zinc-blende boron phosphide in F-43m, cubic, point defect O$_{P}$, neutral charge state with 1 unpaired electron by DFT-r2SCAN → off-centre shift of oxygen relative to the lattice site 0.45 Å
wurtzite AlN co-doped with Mg (8.33% of cation sites) and Hf (8.33% of cation sites), (0001) film, 0% biaxial strain, one Al$_{40}$Mg$_4$Hf$_4$N$_{48}$ SQS by DFT-PBEsol (remark: the same calculation in HSE06 missed its lab check) → calculated bandgap energy (counting any defect levels) 2.71 eV
single Ru adatom on the Ni(111) surface by RPBE (remark: the same calculation in r2SCAN+rVV10 missed its lab check on barriers) → hopping barrier along the easiest diffusion direction 0.075 eV
oxygen vacancy (V_O) in amorphous indium gallium zinc oxide with In:Ga:Zn = 2:1:2, site mean, E$_F$ set to the CBM, μ = ½E(O$_2$) by DFT-HSE06 (remark: a learned potential made the glass; not checked against measurements; some of its traps are shallow in r2SCAN, and may ionise in a larger cell) → formation energy in charge state 0 3.47 eV
the reaction BN(C(CH3)(NCH3))(CH3)* → Me-amd* + B* on Cu(111), Me-amd: N,N'-dimethylacetamidinate by harmonic transition-state theory on rev-vdW-DF2 (remark: this method missed its lab check on barriers) → log10 of the forward rate constant in s⁻¹ at 200 °C -9.8, log10 of the forward rate constant in s⁻¹ at 300 °C -6.0, log10 of the forward rate constant in s⁻¹ at 400 °C -3.2, log10(k$_{rev}$/s⁻¹) at 300 °C, per site at unit coverages 10.3
gas-phase dissociative electron attachment e⁻ + ScCl2(OiPr) → ScCl2⁻ + OiPr by r2SCAN-D4//ωB97X-D3(BJ) (remark: not checked against measurements) → 0 K thermochemical threshold energy 3.64 eV
the gas-phase protolysis AlCl3 + HI → AlCl2I + HCl by transition-state theory with Eckart tunneling on CCSD(T)//ωB97X-D3(BJ) (remark: the same calculation in ωB97M-V missed its lab check on rates; its basis overbinds saddles with such heavy atoms, so the barrier is probably too low) → log10 of the bimolecular rate constant in cm³/(molecule·s) at 100 °C (high-pressure limit) -14.0, log10 of the bimolecular rate constant in cm³/(molecule·s) at 200 °C (high-pressure limit) -13.7, log10 of the bimolecular rate constant in cm³/(molecule·s) at 300 °C (high-pressure limit) -13.6, log10 of the bimolecular rate constant in cm³/(molecule·s) at 400 °C (high-pressure limit) -13.4
indium phosphide (InP) in F-43m, cubic, (110) cleavage with H occupying interstitial sites on the fracture plane, 2 H per primitive surface unit cell (8.11 nm⁻²), cell charge q = 0, layer spacing d = 2.09 Å at the cut, In/P termination on both sides, cleaved surface relaxed with H on it by DFT-r2SCAN → H QTAIM charge (lower of 2 unique values) -0.43 e, Bader charge on H (higher of 2 distinct values) -0.33 e, shortest hydrogen-phosphorus distance 1.414 Å, z(H) − z(topmost host atom), lower of 2 distinct values 0.92 Å, greater of the 2 distinct heights of hydrogen above the outermost atom of the host 1.43 Å, shortest hydrogen-indium distance 1.728 Å
single In interstitial in bond-switching amorphous SiO$_2$ of ordinary density, averaged over the lowest-energy site in each cell by DFT-r2SCAN (remark: not checked against measurements; the glass is a bond-switching model; inside a band) → (+2/+3) CTL above the VBM -0.25 eV, (+1/+2) CTL above the VBM -0.09 eV
P21/c ZrO$_2$ with 6.25% of the cations replaced by Er, charge-balanced by O vacancies at 1.56% site concentration, lattice-matched to the polar phase's (001) plane under 0% biaxial strain, own minimum-energy orientation, cation disorder from a single Zr$_{30}$Er$_2$O$_{63}$ SQS by r2SCAN+rVV10 → effective coordination number of Er 6.8, mean bond distance of Er to its bonded neighbours 2.260 Å, effective coordination number of Zr 6.6, mean bond distance of Zr to its bonded neighbours 2.136 Å, effective coordination number of O 3.4, mean bond distance of O to its bonded neighbours 2.142 Å
gas-phase reaction Nb(CH3O)5 → NbO(CH3O)4 + CH3 by a collision-limit estimate on CCSD(T)//PBE0-D3(BJ) with Lindemann falloff (remark: not checked against measurements) → decadic logarithm of the maximum rate coefficient in s⁻¹ at 300 °C in 100 Pa of N$_2$ -11.8
amorphous mixed oxide of indium, gallium and zinc in the atomic proportions 3:2:1, In atom (bonded to 5 O; 3.94 Å from the defect) at interstitial H (charge +1; as a hydroxyl; nearest metals Zn at 2.4 Å, Ga at 2.5 Å, In at 2.6 Å, In at 2.9 Å and Ga at 3.0 Å) by HSE06 on r2SCAN geometries (remark: such values missed their lab check, which had only other elements; a learned potential made the glass) → ¹¹⁵In quadrupolar coupling constant C_Q 278 MHz
polar Pca2₁ phase of Hf$_{0.5}$Zr$_{0.5}$O$_2$ with 6.25 cat.% Ge, 0 GPa, Hf$_{15}$Zr$_{15}$Ge$_2$O$_{64}$ quasirandom supercell, single configuration by r2SCAN+rVV10 (remark: not checked against measurements; uncertain, as one strain is very soft) → arithmetic mean of the Voigt and Reuss bulk moduli 197 GPa, isotropic aggregate shear modulus, (G$_V$ + G$_R$)/2 99 GPa
gaseous Ru(O2CH)2⁻, doublet, anion of: bis(formato)ruthenium by ωB97M-V//ωB97X-D3(BJ) (remark: a ground state's spin is unsure) → quartet-state electronic energy with respect to the doublet state 0.06 eV
Ti–Rb pair (neutral atoms, isolated), vs. E$_{cm}$, classical scattering on the repulsive part of V(r), lowest state found by scalar-relativistic PBE0 (remark: not checked against measurements) → momentum-transfer cross section at 100 eV 4.22 Å², momentum-transfer cross section at 300 eV 2.51 Å², momentum-transfer cross section at 1000 eV 1.27 Å², momentum-transfer cross section at 3000 eV 0.616 Å²
Mo at a Σ = 13 (31-40)[0001] symmetric tilt GB in hexagonal close-packed Ru, segregation site: most compressed Ru, boundary area per solute atom = 0.83 nm² by DFT-r2SCAN (remark: this method missed its lab check) → impurity segregation energy with respect to the substitutional position in bulk Ru (negative = attractive) -0.15 eV
a-InGaZnO$_4$ obtained at a quenching rate of 3 K ps⁻¹, O atom (bonded to 2 In and 1 Ga; 3.75 Å from the defect) at an O vacancy (charge 0; the missing O was bonded to 1 In, 1 Ga and 2 Zn; nearest metals Ga at 1.7 Å, Zn at 1.7 Å, In at 2.6 Å, Zn at 2.8 Å and Ga at 3.7 Å) by DFT-r2SCAN (remark: not checked against measurements; a learned potential made the glass; with the core hole its sign may differ) → initial-state chemical shift of the O 1s binding energy from its mean in the defect-free film 0.18 eV, initial-state chemical shift of the O 1s XPS binding energy from the same atom's defect-free value 0.27 eV
gas-phase dissociative electron attachment e⁻ + CuCl(NMe3) → Cu(NMe3) + Cl⁻ by PBE0-D3(BJ)//ωB97X-D3(BJ) (remark: not checked against measurements) → 0 K thermochemical threshold energy 1.40 eV
K–Zn pair (neutral atoms, isolated), lowest-energy spin-unrestricted solution found by scalar-relativistic r2SCAN → net number of unpaired electrons at 3 Å 1, net number of unpaired electrons at 3.25 Å 1
ZrCp(NMe2)3 adsorbed on bare MgO(100), associative (non-dissociative) adsorption at 0.71 nm⁻² by rev-vdW-DF2//r2SCAN+rVV10 (remark: not checked against measurements; a bond of the surface opens) → adsorption energy (negative if bound) -0.83 eV
shorted thin-film capacitor of wurtzite-structured Al$_{0.67}$Sc$_{0.33}$N(0001) with Al-terminated RhAl(001) as top and bottom electrodes, single-domain ordered alloy film of 8 cation planes, less abundant cation in zigzag chains, atomically sharp contacts to CsCl-type RhAl strained to the film by TASK on r2SCAN+rVV10 geometries (remark: the same calculation in r2SCAN+rVV10 missed its lab check; the electrode is strained by up to 5.3%; includes any change in the interface's bonding) → electron barrier with polarization pointing away from the electrode minus that with it pointing toward the electrode -1.27 eV
beta-silicon nitride, point defect Re$_{Si}$, μ$_{tot}$(q = 0) = 1 μB, μ$_{tot}$(q = -1) = 0 μB by DD-r2SCAN → configuration-coordinate difference ΔQ between the q = 0 and q = -1 equilibrium geometries 1.73 amu^½ Å, largest single-atom relaxation between charge states 0 and -1 0.11 Å
reaction H2* + Cl* → HCl* + H* on Al-terminated θ-CuAl2(001) precovered with 9.6 Cl per nm², lateral cell area: 1.46 nm² by optB88-vdW//rev-vdW-DF2 (remark: not checked against measurements; the surface itself rearranges; an adsorbed state may be short-lived; the layer has a lower arrangement that the search missed; may include a further rebuilding of the surface) → Δ$_r$E for separately adsorbed species 0.73 eV
a-In$_2$O$_3$, reaction In-O + H2O → In-OH + H-O of one molecule with one In-O bond, attack at the In of one InO6 unit, on a typical 2.23 Å bond whose leaving O is shared by 4 In at 101°, 103° and 114° to it by r2SCAN+rVV10 (remark: not checked against measurements; a learned potential made the glass; other bonds change too; the search is unsure in glasses with a metal; includes a lasting rearrangement of the glass) → pre-reactive complex energy relative to the separated reactants (free molecule and empty glass) -0.07 eV
hexagonal vanadium disilicide by DFT-PBEsol → lattice parameter along the a axis 4.5224 Å, cell parameter along the c axis 6.3222 Å; vs observed: a = 4.571 Å (hexagonal)
copper replacing silicon at a (112)[1-10] symmetrical tilt boundary in C11b MoSi$_2$, solute coverage 1.22 atoms/nm² by PBEsol + Landauer transport (remark: the same calculation in r2SCAN missed its lab check on pure metals' clean boundaries; may not be converged; sensitive to the cell, as the crystal has few channels) → solute-induced increase in specific grain boundary resistance 11.5 fΩ m², resistance–area product (RA) 25.2 fΩ m², mean electron reflection probability 78.4 %, Landauer conductance per unit cross-sectional area 0.03114 ×10¹⁵ S/m²
CaF$_2$(111) facet, reaction Ca* + F* + Hhfac(g) → Ca(hfac)* + HF(g) at a top Ca atom (originally bonded to 7 F), A = 1.52 nm² per surface cell by r2SCAN+rVV10 (remark: not checked against measurements) → energy change on ligand uptake 0.07 eV
B–F pair (neutral atoms, isolated), lowest-energy spin-unrestricted solution found by scalar-relativistic r2SCAN → mean-square total spin ⟨S²⟩ at a distance of 0.6 Å 0.00, mean-square total spin ⟨S²⟩ at a distance of 0.7 Å 0.00, mean-square total spin ⟨S²⟩ at a distance of 0.8 Å 0.00, mean-square total spin ⟨S²⟩ at a distance of 0.9 Å 0.00, mean-square total spin ⟨S²⟩ at a distance of 1 Å 0.00, mean-square total spin ⟨S²⟩ at a distance of 1.1 Å 0.00
the reaction Mo((CH3)3CN)* + O* → Mo(CH3C(CH2)(CH3)N)* + OH* on Mo(111) by rev-vdW-DF2 (remark: this method missed its lab check) → energy barrier measured from the isolated adsorbed reactants 1.10 eV
carbon (C) in Fd-3m, cubic, [11-2] shear on (111) at fixed hydrostatic p = 4 GPa, other σ$_{ij}$ relaxed, σ and ε taken with respect to the unsheared state at p by DFT-r2SCAN → strain enthalpy at 1.4% shear strain 1.8 meV/atom, strain enthalpy at 3.5% shear strain 11.1 meV/atom, strain enthalpy at 7% shear strain 43.6 meV/atom, strain enthalpy at 10.5% shear strain 95.7 meV/atom, strain enthalpy at 14% shear strain 165.5 meV/atom, strain enthalpy at 17.5% shear strain 250.9 meV/atom
SiO2 on Si(110), Si atom (bonded to 4 Si at 2.36 to 2.64 Å; 2.1 Å from the defect's centre; 6.9 Å into the Si from the interface) at a Si vacancy (charge -2; 6.7 Å into the Si from the interface) in a stack by PBEsol ΔSCF on HSE06 geometries (remark: atoms' shifts narrowly missed their lab check; one small model of the interface; the frozen core made Si's shifts 12% too large in test molecules) → Si 2p core-level binding-energy shift ΔE$_B$ from the average peak position inside the pristine silicon -0.85 eV, silicon 2p chemical shift excluding final-state screening, referred to the average photoemission line inside the Si without the defect -0.68 eV, final-state contribution to the Si 2p core-level shift relative to the mean line inside defect-free Si -0.17 eV
zircon-type ZrSiO$_4$, point defect V$_{Zr}$, charge -3, spin 1/2, about Cs symmetry, nucleus: O with 1 Si at 1.63 Å and 2 Zr at 2.13 to 2.32 Å, 2.86 Å from the atom with the most spin, mean of 2 alike by r2SCAN on HSE06 geometries (remark: this charge is never the stable one; the state is in doubt) → Voronoi atomic spin population ρ 0.023 electrons